| Crystal | Case | Method | Remark | Quadrupole coupling constant eQV_zz/h for titanium-47 [MHz] |
|---|---|---|---|---|
| β-Si3N4 | silicon–titanium complex (Si(N)–Ti(Si)), charge 0, spin 1/2, on the N site with 3 Si at a mean 1.73 Å, about Cs symmetry, nucleus: Ti with 4 N at 2.15 to 2.52 Å and 1 Si at 2.32 Å, part of the defect and with the most spin | r2SCAN on HSE06 geometries | not checked against measurements | 66.8 |